LiSi$_{2}$N$_{3}$ (Cmc2$_{1}$) was studied in r2SCAN meta-GGA (remark: signs depend on the cell's orientation), where its purely electronic Pockels coefficient r33 equals 0.10 pm/V and its purely electronic Pockels coefficient r42 equals -0.16 pm/V.

Within r2SCAN meta-GGA, ordered In$_{0.25}$Al$_{0.75}$N (Cm) (remark: signs depend on the cell's orientation) is found to have a purely electronic Pockels coefficient r13 of 0.02 pm/V, a purely electronic Pockels coefficient r51 of 0.02 pm/V, a purely electronic Pockels coefficient r11 of 0.14 pm/V, a purely electronic Pockels coefficient r21 of 0.07 pm/V, a purely electronic Pockels coefficient r53 of 0.25 pm/V and a purely electronic Pockels coefficient r33 of 0.00 pm/V.